Calculated properties

formula; system; functional; remark; ¹¹⁵In NMR quadrupolar coupling parameter C_Q [MHz]
InGaZnO4 in the amorphous state; "In atom (bonded to 6 O; 3.02 Å from the defect) at interstitial H (charge -1; as a hydroxyl; nearest metals In at 2.4 Å, Zn at 2.5 Å, Ga at 2.6 Å, Zn at 2.9 Å and In at 3.0 Å)"; HSE06 on r2SCAN geometries; "such values missed their lab check, which had only other elements; a learned potential made the glass; the structure isn't a minimum in HSE06; it may ionize in a larger cell; metals trap two of the electrons, and in HSE06 such forms are almost never as stable as charge +1"; -283